Calculated properties

the gas-phase dissociative electron attachment e⁻ + CF3C≡CH → CF2CCH + F⁻, parent molecule: 3,3,3-trifluoropropyne by r²SCAN-D4//ωB97X-D3(BJ) (remark: not checked against measurements) -> thermochemical threshold energy at 0 K 1.41 eV
gas-phase dissociative electron attachment e⁻ + Si(nBu)Cl2 → Si(nBu)Cl + Cl⁻ by ωB97M-V//ωB97X-D3(BJ) (remark: not checked against measurements) -> thermochemical threshold energy at 0 K -0.32 eV
gas-phase dissociative electron attachment e⁻ + AlMeEt → AlEt + CH3⁻ by CCSD(T)//ωB97X-D3(BJ) (remark: not checked against measurements) -> thermochemical threshold energy at 0 K 1.81 eV
gas-phase dissociative ionization e⁻ + SiI(NMe2) → SiI + NMe2⁺ + 2 e⁻ by B2GP-PLYP-D3(BJ)//ωB97X-D3(BJ) (remark: not checked against measurements; a ground state's spin is unsure; the ion is taken intact, though it has a lower isomer) -> thermochemical threshold energy at 0 K 12.73 eV